Computed values

PBEsol ΔSCF on r²SCAN+rVV10 geometries gives a surface Ru atom (bonded to 9 Ru, and to C of the adsorbate; 0.1 Å above the adsorbate-free surface's top heavy atom; one of 2 alike) beside intact adsorbed CF2 on bare Ru(0001) slab (coverage = 0.99/nm2) (remark: its lab check passed, but had no case like this) a core-level Ru 3d5/2 binding energy (from the Fermi level, calibrated to one measured line) of 279.70 eV and a core-level Ru 3d5/2 binding-energy shift (relative to the substrate's own line) of -0.30 eV.